Crystal; Space group; System; Functional; Remark; Result
P on Nb's site in amorphous Ni60Nb40; -; mean over sites; r²SCAN; a learned potential made the glass; "Bader charge of P -0.88 e; Bader volume of P 16.5 Å³; magnetic moment of P 0 μB; distance from P to its nearest atom 2.29 Å"
hydroxylated wz-ZnO(0001) (5.6 μ-OH nm⁻²); -; P atom (bonded to 3 H, and to Zn of the surface) of intact adsorbed PH3, coverage 0.92 × 10¹⁴ cm⁻²; r2SCAN on r2SCAN+rVV10 geometries; "the slab has an unscreened polarization field; a bond of the surface opens"; "Bader charge of P (ground state) 1.55 e; Bader charge of P (with the core hole, counting its charge) 0.38 e; adsorbate's gain of Bader electrons with the core hole (which overstates the charge transfer) 0.32"
zinc-blende InP; F-43m; Cd on In's site next to interstitial H, charge 0, atom: P with 1 Cd at 2.48 Å and 3 In at 2.54 to 2.55 Å, 2.5 Å from the defect; r²SCAN; -; "Bader charge of P (ground state) -0.82 e; change in the Bader charge of P (from the perfect crystal) 0.00 e"
4H-SiC; -; P–Cl defect pair (P_C–Cl_C), 4H polytype, charge 0, on the C site with 4 Si at 1.88 to 1.90 Å and the C site with 4 Si at 1.89 Å, atom: P with 4 Si at 2.10 to 2.15 Å, part of the defect; r²SCAN; -; Bader charge of P (ground state) -2.11 e
RhSi; Pnma, no. 62; P interstitial migration, stable configuration: substitutional P plus the Si it ejects, evaluated at the highest-energy saddle for three-dimensional diffusion, 4 Si and 6 Rh around P, host Si shifted out of lattice positions; r²SCAN; -; "Bader charge of P -0.69 e; Bader volume of P 12.4 Å³"
GaN; -; Li–P defect pair (Li_i–P_N), charge +1, atom: P with 4 Ga at 2.21 to 2.23 Å and 1 Li at 2.54 Å, part of the defect; r²SCAN; -; Bader charge of P (ground state) -1.09 e
Ni2Si; Pnma, no. 62; P bound to the Ni vacancy, energetically most favorable Ni site, P adjacent to 8 Ni, one Si atom leaving its site to form the antisite Si_Ni; r²SCAN; -; "Bader charge of P -0.28 e; Bader volume of P 12.0 Å³"
zinc-blende GaP; F-43m; Cd on Ga's site next to a vacancy of P, charge -2, atom: P with 3 Ga at 2.32 to 2.33 Å and 1 Cd at 2.59 Å, 2.6 Å from the defect; r²SCAN; -; "Bader charge of P (ground state) -0.80 e; change in the Bader charge of P (from the perfect crystal) 0.00 e"
Pd; Fm-3m, no. 225; vacancy-trapped phosphorus, P at a site neighboring 8 Pd; r²SCAN; run without spin, though r2SCAN would give the crystal moments; "Bader charge of P 0.15 e; Bader volume of P 13.7 Å³"
aminated monoclinic HfO2(001), with 3.8 bridging NH2 and 3.8 bridging OH per nm²; -; P atom (bonded to 3 H, and to Hf of the surface) of intact adsorbed PH3, coverage 0.95 per nm²; r2SCAN on r2SCAN+rVV10 geometries; the surface is metastable, as it has a lower form; "Bader charge of P (ground state) 1.45 e; Bader charge of P (with the core hole, counting its charge) 0.39 e; adsorbate's gain of Bader electrons with the core hole (which overstates the charge transfer) 0.21"